Calculated properties

hydroxylated (0001) surface of wurtzite ZnO with 5.6 bridging OH groups per nm², N atom (bonded to 2 C, and to Zn of the surface) of intact adsorbed pyridine, coverage 0.92 per nm² by r²SCAN ΔSCF on r²SCAN+rVV10 geometries (remark: not checked against measurements; the slab has an unscreened polarization field; a bond of the surface opens) -> initial-state part of the N 1s shift (relative to N bonded to 2 C in gaseous pyridine) 0.91 eV
clean TiN(100), N atom (in C4H10N; bonded to 2 C, and to Ti of the surface) of the adsorbed product of the step SiH2(NEt2)2 → SiH2(NEt2)* + NEt2*, coverage 0.86 per nm² by r²SCAN ΔSCF on r²SCAN+rVV10 geometries (remark: its lab check passed, but had no case like this; the program warned about the relaxation's electronic state; the product may have lower forms) -> N 1s core-level shift excluding final-state screening, relative to the same line of the substrate -0.32 eV
a-HfO2 with F coverage of 6.7 nm⁻², N atom (bonded to N and O) of intact adsorbed N2O, coverage 0.84 per nm² by r²SCAN ΔSCF on r²SCAN+rVV10 geometries (remark: not checked against measurements; one small patch, and a learned potential made the glass; the surface is metastable, as it has a lower form) -> initial-state part of the N 1s shift (relative to N bonded to N and O in gaseous N2O) 1.12 eV
clean Al(111), N atom (bonded to 2 C and Sn; one of 2 alike) of intact adsorbed Sn(NMe2)4, coverage 0.91 per nm² by r²SCAN ΔSCF on r²SCAN+rVV10 geometries (remark: not checked against measurements; partly dissociated, with a bond stretched by over 18%; at best metastable, as a reacted form is lower) -> N 1s core-level shift excluding final-state screening (vs. N coordinated to 2 C and one Sn in Sn(NMe2)4 gas, adsorbate-free substrate work function added) 0.16 eV
NH2- and NH-covered beta-phase Si3N4(0001) (6.0 and 6.0 per nm², respectively), surface N atom (bonded to H and Si, and to Sb of the adsorbate; accepting an H bond from N, donating an H bond to N; level with the adsorbate-free surface's top heavy atom) beside the adsorbed product of the step N-H* + Sb(NMe2)3 → N-Sb(NMe2)2* + HNMe2, coverage 0.67 per nm² by r²SCAN ΔSCF on r²SCAN+rVV10 geometries (remark: its lab check passed, but had no case like this; the product may have lower forms) -> N 1s core-level shift excluding final-state screening, relative to the same line of the substrate 0.65 eV